formula; space group; system; functional; remark; result
Zn3CdMgTe5; -; (010) thin film, thickness t ≈ 9 Å (ordered-cell indices), Se substitution at the outermost Te sites; r²SCAN; -; ionization potential 5.7 eV
MnFeCo2Ni4; P4/mmm; Al substituting for Co (next to 4 Mn and 8 Ni), 1 in 8; PET-OMat-S (machine-learned potential); -; substitution energy -1.3 eV
In3Ga2P2As3; Cm; (010) surface, 4.1 Å film; HSE; -; ionization potential 5.7 eV
Cu4NaS4; No. 164; -; AM05; -; density of states within about 0.4 eV of the Fermi level 0.260 states/eV per atom
CuAuPt4; No. 123; neutral Au on the Pt site (next to 4 Cu and 8 Pt), 24-atom cell, chemical potentials of the pure elements; r²SCAN; -; defect formation energy 0.2 eV
TiHf2N; No. 71; -; r²SCAN; -; energy of formation -1.0 eV per atom
ordered Ba0.5Sr0.25Ca0.25; No. 216; neutral Ba on the Ca site, 32 atoms/cell; SG4; -; density of states within about 0.4 eV of the Fermi level 1.397 states/eV per atom
LaAgCdP2; P3m1; neutral P-on-Cd antisite, 30-atom cell, from the pure elements; DFT-LDA; doubtful: it includes the strain energy of another functional's geometry; defect formation energy 2.2 eV
Hf3N2; No. 167; (10-11) slab, 6.8 Å thick; MS-PBEl; -; density of states within about 0.2 eV of the Fermi level 0.578 states/eV per atom
Ni2Cu5MnCa4As8; No. 121; -; r²SCAN; -; volume 17 Å³ per atom
Ru2SrGeAs; No. 107; (100) slab, 4.2 Å thick; r²SCAN; -; work function 4.0 eV
RuMoGe4; No. 11; (100) slab, 12.6 Å thick; GGA-PBEsol; -; density of states within about 0.2 eV of the Fermi level 0.496 states/eV per atom
Sc3NiZn2; C2/m; Pd substituting for Ni, 1 in 4; r²SCAN+rVV10; -; substitution energy -0.9 eV
Os4BaSb12; No. 204; neutral Os vacancy, 34 atoms/cell; vdW-DF; -; density of states within about 0.4 eV of the Fermi level 0.475 states/eV per atom
Ag3Mg; -; (0001) thin film, thickness: approx. 7 Å; BLYP; -; calculated band gap 0.0 eV
hP16-WB3; P63/mmc; neutral N interstitial, 48-atom cell; AM05; -; density of states within about 0.4 eV of the Fermi level 0.159 states/eV per atom